| Crystal | System | Functional | Ga-C distance (breaking bond) [Å] | Ga-C Mayer bond order (breaking bond) | H-O distance (breaking bond) [Å] | H-O Mayer bond order (breaking bond) | Ga-O distance (forming bond) [Å] | Ga-O Mayer bond order (forming bond) |
|---|---|---|---|---|---|---|---|---|
| Ga(C2H5)3 + CH3CH2OH → Ga(CH3CH2O)(C2H5)2 + C2H6 TS (protolysis, gas phase) | singlet path | ωB97X-D3(BJ) | 2.21 | 0.57 | 1.21 | 0.46 | 2.01 | 0.49 |